Computed values

Compound, System, Theory, Remark, Result
"Mo-substituted cubic SrTiO₃ (Pm-3m) ([Mo] = 2.1×10²¹ cm⁻³, 12.5% of Ti sites)", "periodic charge-neutral doping, pristine r2SCAN lattice constants, SOC not included", HSE06 on r²SCAN geometries, not checked against measurements; its carriers are neither clearly free nor bound; the conduction band edge is ill-defined, shift on doping of the fourth-lowest level into which the conduction band edge splits (majority spin) 0.107 eV; spectral weight of the fourth-lowest level into which the conduction band edge splits (majority spin) 45 %
amorphous-phase Al₂O₃, one triplet O2 molecule, PBE0-D3(BJ) on r²SCAN+rVV10 geometries, "not checked against measurements; a learned potential made the glass; the search can miss sites where the gas takes an electron or reacts; for the intact gas, which may also react with the glass; in some cells the gas reacts beyond the saddle, or the gas is partly an ion, which semilocal DFT favours, or some of the gas's spin passes to the glass, or a lower path may be missing, or what the saddle joins is unconfirmed, or the barrier is only a lower bound for its path, or the top is approximate, as no saddle converged, or the gas only turns or shifts at the saddle", "activation energy for permeation, from the gas phase to the top of the easiest path through the glass (median of 5 cells) 4.94 eV; median diffusion barrier over 5 cells (highest point on the lowest-barrier path through the glass, relative to the lowest-energy site) 4.25 eV"